Crystal, Case, Method, Remark, Insertion energy of the intact molecule from the gas phase to a site beside the bond in the empty glass [eV]
hydrogenated amorphous carbon with 36 atomic percent hydrogen (simulated as C96H54), "reaction C=C + HCl → C(Cl)-CH of one molecule with one C=C bond, typical C=C bond (1.32 Å) whose attacked C has 3 C neighbours and whose other C has 3 C neighbours angled at 116° and 126° to the bond", r²SCAN on r²SCAN+rVV10 geometries, not checked against measurements; the glass is a bond-switching model, -0.16